First-principles data

- solid Gd(C13H32N3Si2)2(C6H16NSi) (C13H32N3Si2 has SMILES CC(C)N=C([N-]C(C)C)N([Si](C)(C)C)[Si](C)(C)C, C6H16NSi has SMILES CC(C)[N-][Si](C)(C)C), molecular crystal, space group P21/c, 4 formula units per primitive cell, hypothetical packing copied from the Ce analogue: PBE0-D4//rev-vdW-DF2 (remark: the same calculation in rev-vdW-DF2 missed its lab check on differences between like compounds) static-lattice sublimation energy 148.4 kJ/mol, ΔH_sub(298 K) estimated as ΔE_static − 2RT 143.5 kJ/mol, static sublimation energy (D4 dispersion term only) 189.8 kJ/mol
- solid Sn(S2CNEt2)4, molecular solid crystallizing in C2/c, primitive cell containing 2 formula units: r2SCAN+rVV10//rev-vdW-DF2 (remark: the same calculation in rev-vdW-DF2 missed its lab check on differences between like compounds) static-lattice sublimation energy 259.8 kJ/mol, latent heat of sublimation at 298 K 255.7 kJ/mol
- solid Ti(C8H14NO2)2(OtBu)2 (C8H14NO2 has SMILES CC1(C)COC(C(C)(C)[O-])=N1), hypothetical molecular crystal isostructural with the Zr analogue, space group P21/c, 4 f.u. per primitive cell, ordered approximation to a disordered crystal: PBE0-D4//rev-vdW-DF2 (remark: the same calculation in rev-vdW-DF2 missed its lab check on differences between like compounds) static-lattice sublimation energy 111.4 kJ/mol, ΔH_sub(298 K) estimated as ΔE_static − 2RT 106.5 kJ/mol, static sublimation energy (D4 dispersion term only) 130.9 kJ/mol
- solid Bi(C15H39N4Si3) (C15H39N4Si3 has SMILES C[Si](C)(C)[N-]CCN(CC[N-][Si](C)(C)C)CC[N-][Si](C)(C)C), molecular solid crystallizing in R-3, primitive cell containing 2 formula units: PBE0-D4//rev-vdW-DF2 (remark: the same calculation in rev-vdW-DF2 missed its lab check on differences between like compounds) static-lattice sublimation energy 124.2 kJ/mol, latent heat of sublimation at 298 K 120.4 kJ/mol, static sublimation energy (D4 dispersion term only) 149.0 kJ/mol
- solid Fe(C6H12NS2)3 (C6H12NS2 has SMILES CCN(C(=S)[S-])C(C)C), molecular solid crystallizing in P21/c, primitive cell containing 4 formula units: r2SCAN-D4//rev-vdW-DF2 (remark: the same calculation in rev-vdW-DF2 missed its lab check on differences between like compounds) static-lattice sublimation energy 188.4 kJ/mol, ΔH_sub(298 K) estimated as ΔE_static − 2RT 183.4 kJ/mol, static sublimation energy (D4 dispersion term only) 117.6 kJ/mol
- solid C18H54AsN3Si6 (SMILES C[Si](C)(C)N([As](N([Si](C)(C)C)[Si](C)(C)C)N([Si](C)(C)C)[Si](C)(C)C)[Si](C)(C)C), ordered representation of a disordered molecular crystal, in space group P21/c, primitive cell containing 4 formula units: r2SCAN-D4//rev-vdW-DF2 (remark: the same calculation in rev-vdW-DF2 missed its lab check on differences between like compounds) static-lattice sublimation energy 116.5 kJ/mol, ΔH_sub(298 K) estimated as ΔE_static − 2RT 111.5 kJ/mol, static sublimation energy (D4 dispersion term only) 92.8 kJ/mol
- solid Mn(C17H23)2 (C17H23 has SMILES CC(C)(C)c1c[c-](C(C)(C)C)c2ccccc12), molecular crystal, space group P21/c, 4 formula units per primitive cell: PBE0-D4//rev-vdW-DF2 (remark: the same calculation in rev-vdW-DF2 missed its lab check on differences between like compounds) static-lattice sublimation energy 134.5 kJ/mol, ΔH_sub(298 K) estimated as ΔE_static − 2RT 129.5 kJ/mol, static sublimation energy (D4 dispersion term only) 164.1 kJ/mol
- sublimation 1/2 In2(hmds)4Cl2(s) → InC12ClH36N2Si4(g), molecular solid crystallizing in P-1, primitive cell containing 2 formula units: rev-vdW-DF2 (remark: this method missed its lab check on differences between like compounds; this functional's sublimation energies depend on the pseudopotentials) static-lattice sublimation energy 139.5 kJ/mol, ΔH_sub(298 K) estimated as ΔE_static − 2RT 134.5 kJ/mol
- the sublimation Dy2(C7H11O4)6(s) → Dy2(C7H11O4)6(g) (C7H11O4 has SMILES CCOC(=O)C=C([O-])OCC), molecular crystal, space group P-1, 2 formula units per primitive cell: r2SCAN-D4//rev-vdW-DF2 (remark: the same calculation in rev-vdW-DF2 missed its lab check on differences between like compounds; a free molecule wasn't fully relaxed) static-lattice sublimation energy 226.9 kJ/mol, ΔH_sub(298 K) estimated as ΔE_static − 2RT 222.0 kJ/mol, static sublimation energy (D4 dispersion term only) 141.5 kJ/mol
- solid Hf(C6H6NO)2(OiPr)2 (C6H6NO has SMILES Cc1cccc([O-])n1), hypothetical molecular crystal, P21/c, primitive cell containing 8 f.u., structure prototype: the Ti analog: r2SCAN-D4//rev-vdW-DF2 (remark: the same calculation in rev-vdW-DF2 missed its lab check on differences between like compounds) static-lattice sublimation energy 122.1 kJ/mol, ΔH_sub(298 K) estimated as ΔE_static − 2RT 117.2 kJ/mol, static sublimation energy (D4 dispersion term only) 77.1 kJ/mol
- solid Mn(C12H28NP2S2)2 (C12H28NP2S2 has SMILES CC(C)P(=S)(N=P([S-])(C(C)C)C(C)C)C(C)C), molecular solid crystallizing in P-1, primitive cell containing 2 formula units: PBE0-D4//rev-vdW-DF2 (remark: the same calculation in rev-vdW-DF2 missed its lab check on differences between like compounds) static-lattice sublimation energy 179.7 kJ/mol, ΔH_sub(298 K) estimated as ΔE_static − 2RT 174.7 kJ/mol, static sublimation energy (D4 dispersion term only) 201.8 kJ/mol
- solid Ru(C10H16)(cod) (C10H16 has SMILES C=C[CH-]CCC(C)=C([CH2-])C), molecular crystal, space group Pbca, 8 formula units per primitive cell: rev-vdW-DF2 (remark: this method missed its lab check on differences between like compounds; this functional's sublimation energies depend on the pseudopotentials) static-lattice sublimation energy 118.8 kJ/mol, ΔH_sub(298 K) estimated as ΔE_static − 2RT 113.8 kJ/mol, static sublimation energy without molecular relaxation 121.2 kJ/mol, molecular relaxation energy (gas-phase minimum minus isolated molecule at its crystal geometry) -2.4 kJ/mol
- solid Y(thd)3(bipy), molecular crystal, space group P-1, 2 formula units per primitive cell, hypothetical packing copied from the Dy analogue: r2SCAN-D4//rev-vdW-DF2 (remark: the same calculation in rev-vdW-DF2 missed its lab check on differences between like compounds) static-lattice sublimation energy 181.6 kJ/mol, latent heat of sublimation at 298 K 177.3 kJ/mol, static sublimation energy (D4 dispersion term only) 137.6 kJ/mol
- solid Fe(C6H6NO2)3 (C6H6NO2 has SMILES CC(=O)C(C#N)=C(C)[O-]), molecular crystal, space group P21/c, 8 formula units per primitive cell: rev-vdW-DF2 (remark: this method missed its lab check on differences between like compounds; this functional's sublimation energies depend on the pseudopotentials) static-lattice sublimation energy 180.8 kJ/mol, ΔH_sub(298 K) estimated as ΔE_static − 2RT 175.9 kJ/mol, static sublimation energy without molecular relaxation 191.8 kJ/mol, molecular relaxation energy (gas-phase minimum minus isolated molecule at its crystal geometry) -11.0 kJ/mol
- solid Pb(C12H28NP2Te2)2 (C12H28NP2Te2 has SMILES CC(C)P(=[Te])(N=P([Te-])(C(C)C)C(C)C)C(C)C), molecular crystal, space group C2/c, 4 formula units per primitive cell: r2SCAN-D4//rev-vdW-DF2 (remark: the same calculation in rev-vdW-DF2 missed its lab check on differences between like compounds) static-lattice sublimation energy 202.3 kJ/mol, ΔH_sub(298 K) estimated as ΔE_static − 2RT 197.4 kJ/mol, static sublimation energy (D4 dispersion term only) 141.5 kJ/mol
- solid Dy(C12H26N5)(C5H5)2 (C12H26N5 has SMILES CC(C)N=C(N=C(N(C)C)N(C)C)[N-]C(C)C), molecular solid crystallizing in P-1, primitive cell containing 2 formula units: r2SCAN+rVV10//rev-vdW-DF2 (remark: the same calculation in rev-vdW-DF2 missed its lab check on differences between like compounds) static-lattice sublimation energy 155.4 kJ/mol, ΔH_sub(298 K) estimated as ΔE_static − 2RT 150.4 kJ/mol
- solid Gd(C11H21Si2)3 (C11H21Si2 has SMILES C[Si](C)(C)c1cc[c-]([Si](C)(C)C)c1), molecular crystal, space group P21/c, 4 formula units per primitive cell, hypothetical packing copied from the Y analogue: r2SCAN-D4//rev-vdW-DF2 (remark: the same calculation in rev-vdW-DF2 missed its lab check on differences between like compounds) static-lattice sublimation energy 153.1 kJ/mol, ΔH_sub(298 K) estimated as ΔE_static − 2RT 148.2 kJ/mol, static sublimation energy (D4 dispersion term only) 121.4 kJ/mol
- solid Cr(C12H15N)(CO)3 (C12H15N has SMILES C=CCN1CC(C)c2ccccc21), molecular crystal, space group P21/c, 4 formula units per primitive cell: r2SCAN+rVV10//rev-vdW-DF2 (remark: the same calculation in rev-vdW-DF2 missed its lab check on differences between like compounds; a free molecule wasn't fully relaxed) static-lattice sublimation energy 131.7 kJ/mol, ΔH_sub(298 K) estimated as ΔE_static − 2RT 126.8 kJ/mol
- sublimation 1/2 Mg2(C8H11N2)2(tBu)2(s) → MgC12H20N2(g) (C8H11N2 has SMILES CC(C)N=Cc1ccc[n-]1), crystal of discrete molecules packed in P-1, 1 f.u. in the primitive cell: r2SCAN+rVV10//rev-vdW-DF2 (remark: the same calculation in rev-vdW-DF2 missed its lab check on differences between like compounds) static-lattice sublimation energy 153.6 kJ/mol, latent heat of sublimation at 298 K 149.4 kJ/mol
- solid Fe(C14H15)(C5Me5) (C14H15 has SMILES Cc1c2c(c(C)[c-]3cccc13)CCC2), molecular solid crystallizing in P-1, primitive cell containing 2 formula units: r2SCAN+rVV10//rev-vdW-DF2 (remark: the same calculation in rev-vdW-DF2 missed its lab check on differences between like compounds) static-lattice sublimation energy 142.2 kJ/mol, latent heat of sublimation at 298 K 137.7 kJ/mol
- solid Lu(C9H19N2)(C5Me5)2 (C9H19N2 has SMILES CCC(=NC(C)C)[N-]C(C)C), hypothetical molecular crystal, P21/c, primitive cell containing 4 f.u., structure prototype: the Y analog: r2SCAN-D4//rev-vdW-DF2 (remark: the same calculation in rev-vdW-DF2 missed its lab check on differences between like compounds) static-lattice sublimation energy 130.3 kJ/mol, ΔH_sub(298 K) estimated as ΔE_static − 2RT 125.4 kJ/mol, static sublimation energy (D4 dispersion term only) 92.1 kJ/mol
- solid Fe(C10H16N)2 (C10H16N has SMILES CC(C)(C)NCc1ccc[cH-]1), molecular crystal structure, sp. gr. P21, primitive cell containing 2 f.u.: PBE0-D4//rev-vdW-DF2 (remark: the same calculation in rev-vdW-DF2 missed its lab check on differences between like compounds) static-lattice sublimation energy 113.2 kJ/mol, ΔH_sub(298 K) estimated as ΔE_static − 2RT 108.2 kJ/mol, static sublimation energy (D4 dispersion term only) 127.3 kJ/mol
- sublimation In2(C4H7O3)2(Me)4(s) → In2(C4H7O3)2(Me)4(g) (C4H7O3 has SMILES COC(=O)C(C)[O-]), molecular crystal, space group P21: rev-vdW-DF2 (remark: this method missed its lab check on differences between like compounds; this functional's sublimation energies depend on the pseudopotentials) static-lattice sublimation energy 137.9 kJ/mol, latent heat of sublimation at 298 K 130.9 kJ/mol, static sublimation energy without molecular relaxation 143.7 kJ/mol, molecular relaxation energy (gas-phase minimum minus isolated molecule at its crystal geometry) -5.8 kJ/mol
- solid Y(C11H24N3)(C5H5)2 (C11H24N3 has SMILES CC(C)[N-]C(=NC(C)(C)C)NC(C)C), molecular crystal, space group Pbca, 8 formula units per primitive cell, hypothetical packing copied from the Er analogue: r2SCAN-D4//rev-vdW-DF2 (remark: the same calculation in rev-vdW-DF2 missed its lab check on differences between like compounds) static-lattice sublimation energy 119.7 kJ/mol, ΔH_sub(298 K) estimated as ΔE_static − 2RT 114.8 kJ/mol, static sublimation energy (D4 dispersion term only) 79.0 kJ/mol